Calculations on GaAl2B2P5 in R3m with PET-MAD-S 1.6 (machine-learned potential) yield a modulus of rigidity (Hill average) of 68.63 GPa, an E_Hill of 168.6 GPa, a stiffness matrix element C11 of 193.4 GPa, a stiffness matrix element C12 of 52.67 GPa, a stiffness matrix element C13 of 48.59 GPa and a stiffness matrix element C33 of 250.8 GPa.
Calculations on RbLuO2 in P63/mmc with GGA-PBEsol yield a modulus of rigidity (Hill average) of 54.06 GPa, an E_Hill of 135.6 GPa, a stiffness matrix element C11 of 200.9 GPa, a stiffness matrix element C12 of 55.80 GPa and a stiffness matrix element C13 of 36.68 GPa.
With PET-OMAD-S (machine-learned potential), we obtain for TaTi₂Sb in P4/mmm, #123 a modulus of rigidity (Hill average) of 50.82 GPa, an E_Hill of 134.8 GPa, a stiffness matrix element C11 of 173.4 GPa, a stiffness matrix element C12 of 120.8 GPa, a stiffness matrix element C13 of 84.64 GPa and a stiffness matrix element C33 of 237.8 GPa.
Calculations on Al₂PBi in I4̄2d, #122 with PET-OMAD-S (machine-learned potential) yield a modulus of rigidity (Hill average) of 29.46 GPa, an E_Hill of 75.71 GPa, a stiffness matrix element C11 of 85.27 GPa, a stiffness matrix element C12 of 42.98 GPa, a stiffness matrix element C13 of 46.72 GPa and a stiffness matrix element C33 of 84.93 GPa.
Calculations on Al₃GaAs₃Sb in Amm2, #38 with GGA-PBEsol yield a modulus of rigidity (Hill average) of 36.33 GPa, an E_Hill of 91.80 GPa, a Poisson's ratio (Hill) of 0.264, a calculated Vickers hardness (empirical relation) of 5.485 GPa, a polycrystalline longitudinal elastic wave velocity v_l of 5.166 km s⁻¹ and a transverse elastic wave velocity in the polycrystal of 2.927 km s⁻¹.
With EAM (force field), we obtain for Ag₄Au in I4/m, #87 a modulus of rigidity (Hill average) of 33.09 GPa, an E_Hill of 89.83 GPa, a stiffness matrix element C11 of 140.0 GPa, a stiffness matrix element C12 of 80.76 GPa, a stiffness matrix element C13 of 93.43 GPa and a stiffness matrix element C33 of 128.7 GPa.
With SevenNet-l3i5 (machine-learned potential), we obtain for CuZrHf₄ in P4/mmm, #123 a modulus of rigidity (Hill average) of 25.80 GPa, an E_Hill of 71.12 GPa, a stiffness matrix element C11 of 134.2 GPa, a stiffness matrix element C12 of 76.95 GPa, a stiffness matrix element C13 of 84.97 GPa and a stiffness matrix element C33 of 115.2 GPa.
With SevenNet-l3i5 (machine-learned potential), we obtain for SnAg₂MgS₄ in I4̄2m, #121 a modulus of rigidity (Hill average) of 14.90 GPa, an E_Hill of 40.74 GPa, a stiffness matrix element C11 of 60.16 GPa, a stiffness matrix element C12 of 46.68 GPa, a stiffness matrix element C13 of 44.12 GPa and a stiffness matrix element C33 of 69.42 GPa.
Calculations on TaGeSe₂ in P6̄m2, #187 with PET-MAD-S 1.6 (machine-learned potential) yield a modulus of rigidity (Hill average) of 24.64 GPa, an E_Hill of 65.53 GPa, a stiffness matrix element C11 of 111.2 GPa, a stiffness matrix element C12 of 31.11 GPa, a stiffness matrix element C13 of 32.85 GPa and a stiffness matrix element C33 of 171.8 GPa.
With PET-OMAD-S (machine-learned potential), we obtain for Zr₂N₂O in I4/mmm, #139 a modulus of rigidity (Hill average) of 38.38 GPa, an E_Hill of 106.2 GPa, a stiffness matrix element C11 of 193.5 GPa, a stiffness matrix element C12 of 124.2 GPa, a stiffness matrix element C13 of 123.4 GPa and a stiffness matrix element C33 of 253.8 GPa.
Calculations on Ta2Mo3 in I4/mmm with SevenNet-0 (machine-learned potential) yield a modulus of rigidity (Hill average) of 41.85 GPa, an E_Hill of 118.5 GPa, a stiffness matrix element C11 of 294.6 GPa, a stiffness matrix element C12 of 216.9 GPa, a stiffness matrix element C13 of 200.2 GPa and a stiffness matrix element C33 of 285.0 GPa.
With GGA-PBEsol, we obtain for Pb₃BaSe₄ in Cmmm, #65 a modulus of rigidity (Hill average) of 25.41 GPa, an E_Hill of 65.16 GPa, a Poisson's ratio (Hill) of 0.282, a polycrystalline longitudinal elastic wave velocity v_l of 3.361 km s⁻¹ and a transverse elastic wave velocity in the polycrystal of 1.851 km s⁻¹.